| crystal | symmetry | theory | remark | energy of mixing ΔE_mix (reference states: Cs2NiO2 and Rb2NiO2, both in space group I4/mmm) [meV atom⁻¹] |
|---|---|---|---|---|
| cesium rubidium nickel oxide (Cs3RbNi2O4) | #38 | PBEsol+U | doubtful: it includes the strain energy of another functional's geometry | 5.534 |